According to r²SCAN, CsY4SnSe4 in R-3m has a magnetic moment of 0.00 Bohr magnetons per atom. At the r²SCAN level, Ti8Ta4Sn5C8 in P-6m2 shows a magnetic moment of 0.00 Bohr magnetons per atom. At the r2SCAN+rVV10 level, VTe2 in P-3m1 shows a magnetic moment of 0.00 Bohr magnetons per atom. According to r²SCAN, Y3Pd7Si9 in C2 has a magnetic moment of 0.00 Bohr magnetons per atom. According to r²SCAN, Ti8Pt8GaGe4Si3 in I-4m2 has a magnetic moment of 0.00 Bohr magnetons per atom. According to GGA-PBEsol, KMo4O6 in P4/mbm has a magnetic moment of 0.00 Bohr magnetons per atom. According to r²SCAN, Nb2In5 in P4/mbm has a magnetic moment of 0.00 Bohr magnetons per atom. At the r²SCAN level, Au2Cd in Cmcm shows a magnetic moment of 0.00 Bohr magnetons per atom. According to r2SCAN+rVV10, HgMoSe2 in P-6m2 has a magnetic moment of 0.00 Bohr magnetons per atom. At the r²SCAN level, VFeCo2 in P4/mmm shows a magnetic moment of 0.71 Bohr magnetons per atom. According to r²SCAN, Ba2Sr2Zr3O8Se2 in I4/mmm has a magnetic moment of 0.00 Bohr magnetons per atom. According to r²SCAN, Al2SF4 in P42/n has a magnetic moment of 0.00 Bohr magnetons per atom. According to r²SCAN, Sr7In3O2 in Cmmm (remark: the magnetic order is undecided) has a magnetic moment of 0.02 Bohr magnetons per atom. According to r2SCAN+U+rVV10, TiOsO3 in R-3 has a magnetic moment of 0.00 Bohr magnetons per atom. At the r2SCAN+rVV10 level, CsMgTeBr in P-42m shows a magnetic moment of 0.00 Bohr magnetons per atom. At the r²SCAN level, LiPt2Al4 in R-3m shows a magnetic moment of 0.00 Bohr magnetons per atom.